Computed values

According to HSE06 on r2SCAN+rVV10 geometries, polar o-Hf0.5Zr0.5O2 with 12.5% of the cations replaced by Ga and 3.12% of the O sites left vacant as compensation (film orientation (001), biaxial strain -2%, one Hf14Zr14Ga4O62 SQS, switching path: uniform, via Pbcm, oxygen through the cation planes) (remark: includes an atom's hop to another site) has a calculated band gap (at the transition state) of 5.18 eV.

According to PBEsol, a lone W atom adsorbed on Mo(110) with both in-plane lattice constants expanded by 1.5% (remark: the same calculation in r2SCAN+rVV10 missed its lab check on metal adatoms) has an energy of adsorption from the free atom (negative for stable adsorption) of -7.378 eV.

According to transition-state theory on rev-vdW-DF2, a single Al adatom on 4H-SiC(0001), with one H on each top Si atom (remark: the same calculation in r2SCAN+rVV10 missed its lab check on barriers; the prefactor is assumed, and may be tenfold off; only a scale, as the barrier is under 3 kT) has a jump rate per path along the easiest diffusion direction at 25 °C of 1.8e+12 s⁻¹, a jump rate per path along the easiest diffusion direction at 100 °C of 2.9e+12 s⁻¹, a jump rate per path along the easiest diffusion direction at 250 °C of 5.4e+12 s⁻¹ and a jump rate per path along the easiest diffusion direction at 400 °C of 8.1e+12 s⁻¹.

According to HSE06, N_O in amorphous Ga-Zn oxide (Ga:Zn = 5:1) (in place of an O atom that had three Ga neighbors at 1.84, 1.86 and 2.01 Å, Fermi level at the bottom of the conduction band, with 1/2 N2 and 1/2 O2 as references) (remark: a learned potential made the glass; not checked against measurements, and a related check on crystals missed; one site in one model; may include the glass's own relaxation; includes a lasting rearrangement of the glass) has a formation energy in charge state +1 of 6.53 eV.

At the r2SCAN+rVV10 level, a single Zn adatom at an A step (with a square microfacet) of Al(111) shows an energy at the lower step edge relative to the terrace of -0.816 eV.

According to HISS, an O vacancy with added NH near the interface of nitrided SiO2 on the polar faces of 4H-SiC (depth 0.9 Å in the nitrided amorphous SiO2 from interface 1 with the Si-face (0001) 4H-SiC) (remark: one site in one model; the passivant doesn't stay bonded at the defect; includes a wider rearrangement of the stack; its rebonding leaves an atom further out short of a bond; not checked against measurements) has a NH-radical binding energy (bound if >0), q = +2 before and after binding of 7.93 eV, a NH-radical binding energy (bound if >0), q = +1 before and after binding of 7.47 eV and a binding energy (positive if bound) relative to a free NH radical (Fermi level at the VBM of 4H-SiC) of 7.93 eV.

According to RPBE on rescaled r2SCAN geometries, (001) cleavage through a layer of substitutional Fe on Mo sites in tetragonal MoSi2 (I4/mmm, no. 139) (C11b structure, 2.44 Fe per nm² or 1 per 4 primitive cells of the plane, charge-neutral cell, cleaved between atomic planes 1.33 Å apart, Si-terminated on both sides) (remark: not checked against measurements) has a segregation energy per Fe atom from the bulk to the relaxed fracture surface (negative for an embrittler) of -1.13 eV, a change in relaxed work of separation ΔW_sep/W_sep,0 relative to the pure crystal of -10.0 % and a relaxed cleavage energy (sum over both faces) of 3.91 J/m2.

According to r2SCAN on HSE06 geometries, the complex formed by S on the N site and Ge on the Al site (S(N)–Ge(Al)) in wurtzite AlN (P6_3mc, no. 186) (charge +1, spin 1/2, about Cs symmetry, nucleus: N with 3 Al at 1.88 to 1.92 Å and 1 Ge at 1.90 Å, 1.9 Å from the atom with the most spin, mean of 2 alike) (remark: this charge is never the stable one; in a test radical the isotropic part was over 25% off the all-electron value) has a ¹⁴N isotropic hyperfine coupling constant of 52.0 MHz and a ¹⁴N anisotropic hyperfine constant b (A∥ = a + 2b) of 6.26 MHz.

According to transition-state theory on RPBE//r2SCAN+rVV10, the etch step (*Ge)(*Si)(*SiH)GeF + HF(g) → (*Ge)(*Si)GeF2 + *SiH2 (HF breaking the Ge-Si dimer bond) on Si0.5Ge0.5(100)-(2×1), with one H on each dimer atom (at the Ge that starts bonded to F at 1.77, Si at 2.40, Si at 2.46 and Ge at 2.44 Å, whose 2.46 Å bond breaks, 1.22 nm² cell) (remark: r2SCAN+rVV10 missed its lab check on barriers; one random arrangement of the alloy) has a log10 of the elementary-step rate per free surface site in s⁻¹ from the gas at p = 1 Torr and T = 25 °C of -19.0, a log10 of the elementary-step rate per free surface site in s⁻¹ from the gas at p = 1 Torr and T = 250 °C of -9.5, a log10 of the elementary-step rate per free surface site in s⁻¹ from the gas at p = 1 Torr and T = 600 °C of -4.3 and a common logarithm of the rate coefficient in s⁻¹ for crossing the barrier from the adsorbed state at 25 °C of -11.8.

According to r2SCAN, an O atom (bonded to 3 Ga; 2.50 Å from the defect) at interstitial H (charge -1; as H on metal; nearest metals Ga at 1.6 Å, Ga at 2.5 Å, Ga at 3.0 Å, Ga at 3.2 Å and Ga at 3.3 Å) in am-Ga2O3 (remark: such values missed their lab check; a learned potential made the glass; usually not the lowest form at this charge; includes a lasting rearrangement of the glass) has a ¹⁷O QCC (C_Q) of 6.40 MHz and an asymmetry parameter η of the electric field gradient tensor of 0.36.

At the r2SCAN level, interstitial Au (Au(i)) in monoclinic WO3 (P2_1/c, no. 14) (remark: a lower state may be missing; the spin is unsure; this charge state isn't settled) shows a μ_Au in the PAW sphere at defect charge state q = +4 of 0.33 Bohr magnetons.

According to LAK on r2SCAN geometries, an O atom (bonded to 2 In and 2 Zn; 3.87 Å from the defect) at interstitial H (charge -1; as a hydroxyl; nearest metals Zn at 2.5 Å, Zn at 2.6 Å, Ga at 2.6 Å, Zn at 2.7 Å and Zn at 3.0 Å) in amorphous In-Ga-Zn oxide (In:Ga:Zn = 5:1:6) (remark: such values missed their lab check; a learned potential made the glass; it may ionize in a larger cell; metals trap two of the electrons, and in HSE06 such forms are almost never as stable as charge +1; includes a lasting rearrangement of the glass; the sign means little, as η is near 1) has a ¹⁷O QCC (C_Q) of -2.69 MHz.

According to HSE06, Ga on Al's site near the interface of Al2O3 on cation-terminated In0.5Ga0.5As(001) (2.0 Å into the amorphous Al2O3 from interface 2, the lower cation-terminated (001) face of In0.5Ga0.5As against Al2O3, at a site bonded to 4 O, Fermi level at the VBM of In0.5Ga0.5As, against α-Ga and fcc Al) (remark: one site in one model; includes a wider rearrangement of the stack; a hybrid's energy for a metal is a doubtful reference; not checked against measurements) has a defect formation energy in charge state 0 of 2.43 eV.

According to r2SCAN+rVV10, cleavage fracture on (0001) planes in hexagonal MoSe2 (P6_3/mmc, no. 194) (2H stacking, split between two selenium planes initially separated by 3.24 Å) (remark: not checked against measurements) has a Griffith work of fracture after relaxation in a 1×1 in-plane cell (both fracture surfaces together) of 0.373 J/m2, a rigid decohesion energy (sum over both surfaces, no relaxation) of 0.373 J/m2, a theoretical cohesive strength for rigid-block separation of 1.70 GPa and a crack opening at the maximum of the traction–separation curve of 0.67 angstrom.

At the HSE06 on r2SCAN geometries level, a Zn atom (bonded to 4 O at 1.94 to 2.05 Å) (the lower in coupling of 2 such) in a-Ga-Zn-O (cation ratio Ga:Zn = 1:5) (non-defective cell, melt-quench realization 6) (remark: such values missed their lab check; a learned potential made the glass) shows a ⁶⁷Zn NMR quadrupolar coupling parameter C_Q of -20.2 MHz.

According to r2SCAN, InAs (F-43m) (in biaxial tension in (111), equal strains in the plane, free along its normal) has a relative volume change at 24% biaxial strain of 38.6 % and a relative volume change at 26% biaxial strain of 42.0 %.